First-principles data

Task: estimate the ωB97M-V//ωB97X-D3(BJ) result for the gas-phase dissociative ionization e⁻ + Hf(SMe)4 → Hf(SMe)3 + SMe⁺ (rearranged) + 2 e⁻ (remark: not checked against measurements).
Answer: thermochemical threshold Eth(0 K) 11.86 eV

Task: estimate the DFT-HSE06 result for C interstitial near the 4H-SiC(112̄0)/nitrided SiO₂ interface (0.9 Å into 4H-SiC from interface 2, bonded to 1 C + 2 Si at charge +2 and to 4 Si at charge -2) (remark: one site in one model; the defect moves or rebonds away from this site).
Answer: integrated spin density in charge state -2 0.00 μ_B, nearest-neighbour distance of the C atom (C–Si), q = -2 1.846 Å and partial charge of the carbon atom from intrinsic atomic orbitals, charge state -2 -1.07 e

Task: estimate the transition-state theory on RPBE with r²SCAN+rVV10's prefactor result for a single Co adatom on I-covered Cu(111) (θ_I = 0.25 ML) (remark: not checked against measurements; the search for paths was incomplete; the added element's arrangement is assumed; only a scale, as the barrier is under 3 kT).
Answer: jump rate per path along the easiest diffusion direction at 250 °C 1.9e+11 s⁻¹ and jump rate per path along the easiest diffusion direction at 400 °C 3.4e+11 s⁻¹

Q: What does HISS give for a missing oxygen atom near the interface of o-Hf₀.₅Zr₀.₅O₂(100) on a-Al₂O₃ (5.8 Å into the orthorhombic Hf0.5Zr0.5O2 from interface 2, at a site bonded to 2 Hf + 1 Zr, Fermi level at the VBM of orthorhombic Hf0.5Zr0.5O2, against O2 molecules) (remark: one site in one model; not checked against measurements)?
A: The E_f (q = +2) is -2.20 eV, the E_f (q = +1) is 2.13 eV and the E_f (q = 0) is 6.91 eV.

Task: estimate the r²SCAN+rVV10 result for one H2O molecule in amorphous phase of ZrSiO₄ (at one cell's bottleneck, in a ring of 2 Zr, 4 Si and 6 O atoms, centred 2.05 Å from the nearest atom of the undisturbed glass, closest contact H to O 1.90 Å) (remark: not checked against measurements; a learned potential made the glass; bonds of the glass change; for the intact gas, which may also react with the glass; one of the path's saddles is unconfirmed, so the barrier may be too low; a lower path may be missing).
Answer: permeation barrier (highest point on the lowest-barrier path through the glass, relative to the free gas) 0.29 eV, activation energy for diffusion, from the most stable site to the top of the easiest path through the glass 1.44 eV and ΔE_ZPE for the barrier to permeation 0.12 eV

Q: What does DFT-PBEsol give for perovskite NaTaO3 ((111) film at 0% biaxial strain, space group Pnma) (remark: not checked against measurements; functionals give different space groups)?
A: The strain energy relative to the unstrained cell is 0.9 meV per formula unit and the mean in-plane stress σ∥ (tension positive) is -0.5 GPa.

Q: What does HSE06 on r²SCAN+rVV10 geometries give for layered hexagonal Al₀.₆₇Sc₀.₃₃N with its layers held flat and As on 4.17% of the anion sites (stress-free, Al₃₂Sc₁₆N₄₆As₂ SQS supercell, one configuration) (remark: not checked against measurements)?
A: The ΔE_VBM with respect to the wurtzite phase (aligned at anion sites) is 0.59 eV and the CBO with respect to the wurtzite phase (anion-aligned, positive if higher than in wurtzite) is -0.27 eV.

Q: What does r²SCAN+rVV10 give for the reaction H2(g) → H* + H* (dissociative adsorption) at the two atoms of one dimer (bare As and bare As) on clean InAs(001)-β2(2×4) (the dimer is a top one, 2.96 nm² cell)?
A: The smaller of the two new hydrogen–arsenic bond lengths in the product structure is 1.51 Å and the d(H–As) in the product (longer of the two new bonds) is 1.53 Å.

Q: What does LDA on r²SCAN+rVV10 geometries give for a slab model of the monoclinic Hf₀.₅Zr₀.₅O₂ (1̄11) surface (P21/c, free-standing, 6 cation layers) (Hf and Zr in alternate planes, bare, doped with 1 Ta for Hf and 1 N for O per 44 Å² cell, dopants in the outermost cation layer) (remark: not checked against measurements)?
A: The energy of solution with monoclinic TaON as reactant and monoclinic HfO₂ as product is 0.098 eV per Ta and the change in vacuum-level discontinuity on dopant incorporation (surface near the dopants minus remote surface) is -0.23 eV.

Q: What does transition-state theory on RPBE//r²SCAN+rVV10 give for the reaction O-Ni(C5H5)* + HCOOH → O-Ni(O2CH)* + CpH (co-reactant's ligand exchange; following O-H* + NiCp2 → O-Ni(C5H5)* + CpH; the grafted Ni is bonded to one O of the surface) on silanol-terminated SiO₂(101) in the α-cristobalite structure, αOH = 4.9 OH/nm² (single silanols only) (slab model with a 1.63 nm² lateral cell) (remark: r2SCAN+rVV10 missed its lab check on barriers; a barrierless path may exist; a higher saddle may lie on the way; a spin crossing wasn't calculated)?
A: The log rate (base 10, s⁻¹ per free site) with the gas at 1 Torr as the initial state, at 100 °C is -9.9, the log rate (base 10, s⁻¹ per free site) with the gas at 1 Torr as the initial state, at 200 °C is -7.8, the log rate (base 10, s⁻¹ per free site) with the gas at 1 Torr as the initial state, at 300 °C is -6.4 and the log rate (base 10, s⁻¹ per free site) with the gas at 1 Torr as the initial state, at 400 °C is -5.5.

Q: What does LDA on r²SCAN+rVV10 geometries give for an unsupported (112) nanosheet comprising 8 cationic layers of t-ZrO₂ (P42/nmc) (indices for (a, b, c) = (3.6, 3.6, 5.2) Å, 3 HCl(ads) per 37 Å² on each side) (remark: not checked against measurements; the bare film is only metastable; it may have no barrier to the lower form; only metastable)?
A: The average adsorption energy E_ads per HCl molecule, referenced to the clean slab (negative if favourable) is -1.928 eV.

Task: estimate the DFT-r2SCAN result for O vacancy in the vicinity of the a-Al₂O₃/a-HfO₂ interface (within non-crystalline HfO₂, 0.9 Å from interface no. 1) (remark: one site in one model; a metastable level in HSE06; the defect moves or rebonds away from this site; a nearby site is lower; a lower state of another sort isn't counted; a lower structure may be missing; the same calculation in HSE06 missed its lab check).
Answer: (+2/+1) charge transition level above the VBM of amorphous HfO₂ 4.09 eV

Q: What does r²SCAN+rVV10 give for B1-phase ZnO with Li occupying 8.33% and Y occupying 8.33% of cation sites (stress-free, Zn₄₀Li₄Y₄O₄₈ SQS supercell, one configuration) (remark: not checked against measurements)?
A: The a-axis lattice parameter is 4.304 Å.

Q: What does binary-encounter-Bethe (BEB) theory on Hartree-Fock orbitals with an ωB97M-V threshold give for gaseous SiH3(nPr) (name: propylsilane) (remark: this method missed its lab check)?
A: The maximum total EI cross section is 12.4 Å².

Q: What does LAK on r²SCAN geometries give for As-doped InP (F-43m, 6.1×10²⁰ cm⁻³, 3.12% of P sites substituted) (without spin-orbit coupling, r2SCAN+rVV10 cell size and shape kept as before doping, periodically spaced neutral dopants) (remark: not checked against measurements)?
A: The number of free charge carriers in the host bands per impurity atom is 0.00.

Task: estimate the ωB97M-V//ωB97X-D3(BJ) result for gaseous GeF4(NCMe) (name: (acetonitrile)tetrafluorogermanium) (remark: not checked against measurements; probably too low, as the hole spreads too widely).
Answer: IP_vert 13.34 eV